Calculated properties

Within DFT-LDA, BIn3N4 (P3m1, no. 156) is found to have a lowest Γ-point phonon frequency excluding acoustic modes (imaginary reported as negative) of -279.4 cm^-1.